Crystal & Functional & Acoustic phonon contribution to electron resistivity (to the nearest 5%) [%] & Momentum relaxation time τ$_{m}$ of electrons [fs] & Electron mobility μ$_{e}$ along the most favorable axis, from full electron–phonon matrix elements [cm²/(V s)] & Magnitude of the Seebeck coefficient at an electron concentration of 10¹⁸ cm⁻³ in that model [uV/K] & DOS effective mass m*$_{d}$ of electrons with HSE06 band energies [m₀] & Acoustic-phonon share of the inverse hole mobility 1/μ$_{h}$ (nearest 5%) [%] \\
\hline
PbCl2-type BaBrCl & PBEsol, with HSE06's band energies & 0.00 & 6 & 16 & 420 & 0.61 & 0.00 \\